Simulation summary

Crystal  Method  Remark  Result
P63/mmc CuScO2(10-10) on P21/m PbTi3O7(001)  r²SCAN+rVV10  -  separation work 1.04 J/m2; shortest interfacial contact distance 1.95 Å; potential step due to the interface dipole -0.665 eV
Fm-3m Au(111) on I41md TaP(101)  r²SCAN+rVV10  -  separation work 2.54 J/m2; shortest interfacial contact distance 2.35 Å; contact potential difference 0.558 eV
4H-CdBr2 (0001) [4H polytype]/fluorite ThO2 (111) junction  r²SCAN+rVV10  -  separation work 0.367 J/m2; shortest interfacial contact distance 3.48 Å; potential step due to the interface dipole -0.423 eV
hexagonal Co (0001)/hexagonal PbI2 (0001) [4H polytype] junction  r²SCAN+rVV10  this method failed a lab check: work of separation  separation work 0.486 J/m2
rhombohedral RbErO2 (10-14)/orthorhombic Gd3NbO7 (100) junction  r²SCAN+rVV10  -  separation work 1.43 J/m2; shortest interfacial contact distance 2.18 Å; potential step due to the interface dipole 0.418 eV
fluorite CaF2 (110)/cubic GaP (110) junction  r²SCAN+rVV10  -  separation work 0.807 J/m2; shortest interfacial contact distance 2.03 Å; potential step due to the interface dipole -2.68 eV
trigonal SrMg2Bi2 (0001)/trigonal BaMg2Bi2 (0001) junction, lattice match 2  r²SCAN+rVV10  -  separation work 1.24 J/m2; shortest interfacial contact distance 2.95 Å; potential step due to the interface dipole 0.0192 eV
cubic SrF2 (111)/rhombohedral CdCN2 (01-12) junction  r²SCAN+rVV10  -  separation work 0.620 J/m2; shortest interfacial contact distance 2.30 Å; potential step due to the interface dipole -0.294 eV
cubic Ir (100)/Pu2C3-type Y2C3 (100) junction  r²SCAN+rVV10  -  separation work 3.72 J/m2; shortest interfacial contact distance 1.89 Å; contact potential difference 2.79 eV
bcc Mo (110)/CsCl-type YbIn (110) junction  r²SCAN+rVV10  -  separation work 3.00 J/m2; shortest interfacial contact distance 2.83 Å; contact potential difference 1.13 eV
rhombohedral CrCl3 (0001)/monoclinic NiPS3 (001) junction  r²SCAN+rVV10  -  separation work 0.270 J/m2; shortest interfacial contact distance 3.66 Å; potential step due to the interface dipole -0.0281 eV
Fm-3m LiBr(100) on P63/mmc TlInS2(0001)  r²SCAN+rVV10  -  separation work 0.179 J/m2; shortest interfacial contact distance 3.13 Å; potential step due to the interface dipole -0.171 eV
β-PbF2 (111)/orthorhombic TlI (010) junction, lattice match 2  r²SCAN+rVV10  -  separation work 0.317 J/m2; shortest interfacial contact distance 2.97 Å; potential step due to the interface dipole 0.292 eV
hexagonal BeO (11-20)/cubic GaN (100) junction, lattice match 2  r²SCAN+rVV10  -  separation work 2.86 J/m2; shortest interfacial contact distance 1.69 Å; potential step due to the interface dipole 1.31 eV
R-3 MgPSe3(0001) on Fm-3m SnTe(100)  r²SCAN+rVV10  -  separation work 0.312 J/m2; shortest interfacial contact distance 3.73 Å; potential step due to the interface dipole -0.0672 eV
Fm-3m KCl(110) on Ibam Na3AgO2(110)  r²SCAN+rVV10  -  separation work 0.664 J/m2; shortest interfacial contact distance 2.43 Å; potential step due to the interface dipole 0.0911 eV